Simulation summary

orthorhombic BaErAgSe₃ [Cmcm] by r2SCAN+rVV10 -> mean Bader charge (Ag) 0.12 e, mean Bader charge (Ba) 1.46 e, mean Bader charge (Er) 1.90 e, mean Bader charge (Se) -1.16 e
tetragonal Ti₂NiPdCu₂Al₂ [P4̄m2] by DFT-r2SCAN -> mean Bader charge (Ti) 1.40 e, mean Bader charge (Ni) -1.62 e, mean Bader charge (Pd) -1.95 e, mean Bader charge (Cu) -1.00 e, mean Bader charge (Al) 1.38 e
monoclinic SrCa₅Sb₄ [C2/m] by r2SCAN+rVV10 -> mean Bader charge (Sr) 1.38 e, mean Bader charge (Ca) 1.39 e, mean Bader charge (Sb) -2.08 e
K2AsP2 [Fmmm] by r2SCAN+rVV10 -> mean Bader charge (K) 0.79 e, mean Bader charge (As) -0.41 e, mean Bader charge (P) -0.58 e
rhombohedral PtTi₃Se₆ [R3̄] by DFT-r2SCAN -> mean Bader charge (Pt) 0.05 e, mean Bader charge (Ti) 1.63 e, mean Bader charge (Se) -0.82 e
tetragonal LaNiRhSbP [P4/nmm] by DFT-r2SCAN -> mean Bader charge (La) 1.56 e, mean Bader charge (Ni) -0.37 e, mean Bader charge (Rh) -0.34 e, mean Bader charge (Sb) -0.22 e, mean Bader charge (P) -0.63 e
orthorhombic Zr₅Sn [Cmmm] by DFT-r2SCAN -> mean Bader charge (Zr) 0.33 e, mean Bader charge (Sn) -1.64 e
tetragonal TiTaMnRh [P4mm] by DFT-r2SCAN -> mean Bader charge (Ti) 1.33 e, mean Bader charge (Ta) 0.86 e, mean Bader charge (Mn) -0.83 e, mean Bader charge (Rh) -1.36 e
monoclinic V₄W₅Mo₄ [C2/m] by DFT-r2SCAN -> mean Bader charge (V) 0.62 e, mean Bader charge (W) -0.34 e, mean Bader charge (Mo) -0.20 e
rhombohedral GaSb₃(PO₄)₆ [R3] by DFT-r2SCAN -> mean Bader charge (Ga) 2.19 e, mean Bader charge (Sb) 3.29 e, mean Bader charge (P) 3.91 e, mean Bader charge (O) -1.48 e
tetragonal Ti₆ZnAl [P4/mmm] by DFT-r2SCAN -> mean Bader charge (Ti) 0.49 e, mean Bader charge (Zn) -1.56 e, mean Bader charge (Al) -1.39 e
trigonal TiVGeC [P3̄m1] by DFT-r2SCAN -> mean Bader charge (Ti) 1.52 e, mean Bader charge (V) 1.28 e, mean Bader charge (Ge) -0.90 e, mean Bader charge (C) -1.91 e